Q: What does rev-vdW-DF2 give for a cluster of 5 tungsten atoms on the (0001) face of α-Al2O3 fluorinated with 15.3 bridging fluorine atoms per square nanometer (lowest total energy among the structures sampled, no cluster-surface reaction) (remark: the same calculation in r2SCAN+rVV10 missed its lab check; rests on an intact structure that is metastable against reacting with the surface)?
A: The −E_form per atom of the adsorbed cluster, relative to isolated adatoms (positive = stable) is 4.56 eV, the E_detach (one atom to an isolated adatom) is 6.50 eV, the energy per atom relative to the bulk metal is 4.02 eV, the E_bind per atom, free-atom reference (positive = stable) is 4.71 eV and the dissociation energy into adsorbed 3-atom and 2-atom clusters is 6.95 eV.

Task: estimate the HSE06 on r2SCAN geometries result for an O atom (bonded to 3 In and 1 Zn; 2.75 Å from the defect) at an O vacancy holding two H (charge +2; as one H on metal and a hydroxyl; the missing O was bonded to 2 In and 2 Zn; nearest metals Zn at 1.9 Å, Zn at 2.0 Å, In at 2.3 Å, In at 2.7 Å and Ga at 3.5 Å) in amorphous InGaZnO4 of low density (5.24 g/cm³) (remark: such values missed their lab check; a learned potential made the glass).
Answer: ¹⁷O NMR quadrupolar coupling parameter C_Q 3.53 MHz

Q: What does r2SCAN+rVV10 give for the reaction MoCl5 → MoCl4* + Cl* (dissociative adsorption) on bare Cu(111) surface (A = 0.88 nm² per surface cell)?
A: The ΔE_ZPE of the intrinsic activation barrier (adsorbed state → TS) is -0.01 eV, the ΔE_ZPE of the TS with respect to the separated reactants is -0.01 eV, the ZPE correction to the adsorption energy of the unreacted adsorbed state is 0.00 eV and the zero-point vibrational energy (ZPVE) correction to the reaction energy of the product relative to the separated reactants is 0.00 eV.

Q: What does HSE06 give for Pd substituting for Hf in monoclinic HfO2 (ground-state configuration in each charge state) (remark: not checked against measurements)?
A: The formation energy change ΔE_form at the VBM for defect charge -2 and a -1.5% hydrostatic change in cell volume is 109 meV, the formation energy change ΔE_form at the VBM for defect charge -2 and a +1.5% hydrostatic change in cell volume is -102 meV, the strain-induced shift in formation energy under -2% in-plane biaxial strain on (001), q = -2, EF = E_VBM is 490 meV, the strain-induced shift in formation energy under +2% in-plane biaxial strain on (001), q = -2, EF = E_VBM is -371 meV, the ΔEf (q = -2, EF = E_VBM) at -1% strain under uniaxial stress along [100] is 76 meV and the ΔEf (q = -2, EF = E_VBM) at +1% strain under uniaxial stress along [100] is -86 meV.